Calculated properties

Q: What does rev-vdW-DF2 give for a bilayer of PtSSe (S-Pt-Se from the bottom) on H-MoTe2 midway between AbA BcA and AbA CaB stacking (site order bottom to top, uppercase = anion, coherently strained layers) (remark: not checked against measurements; sensitive to the choice of valence shells)?
A: The ΔE relative to AbA BcA stacking is 40.74 meV per unit cell and the spacing of the atomic planes bounding the van der Waals gap is 3.174 Å.

Task: estimate the optB86b-vdW result for a parallel bilayer of SnS2 on H-MoTe2 midway between AbA BcA and AbA CaB stacking (site order bottom to top, uppercase = anion, coherently strained layers) (remark: not checked against measurements; rough, as the gap is nearly or fully closed; sensitive to the choice of valence shells).
Answer: ΔE relative to AbA BcA stacking 33.52 meV per unit cell and spacing of the atomic planes bounding the van der Waals gap 3.314 Å

Task: estimate the HSE06-D3(BJ) on r2SCAN+rVV10 geometries result for a parallel bilayer of PtS2 on H-MoTe2 midway between AbA BcA and AbA CaB stacking (site order bottom to top, uppercase = anion, coherently strained layers) (remark: not checked against measurements; sensitive to the layer spacing, which this method didn't relax).
Answer: ΔE relative to AbA BcA stacking 60.43 meV per unit cell

Q: What does r2SCAN+rVV10 give for a parallel bilayer of HfS2 on H-MoTe2 with its upper layer shifted 5/6 of the cell's long diagonal from AbA AbC stacking (sites lettered from the bottom, anions in capitals, strained to a common lattice, AbA BcA is at 1/3) (remark: not checked against measurements; rough, as the gap is nearly or fully closed)?
A: The ΔE relative to AbA BcA stacking is 54.29 meV per unit cell, the spacing of the atomic planes bounding the van der Waals gap is 3.642 Å and the potential step (top vacuum minus bottom vacuum) is -162.1 mV.